DFT results

Calculations on a single Cr adatom on bare CoSi2(111), ending in a Si-Co-Si trilayer with r²SCAN+rVV10 (remark: functionals disagree on its spin) yield a distance to the nearest Co atom (at the easiest hop's saddle) of 2.43 Å, a height above the clean surface's outermost atom (at the easiest hop's saddle) of 1.65 Å, a Bader charge (at the easiest hop's saddle) of 0.67 e and a magnitude of its Hirshfeld spin moment (at the easiest hop's saddle) of 4.32 μB.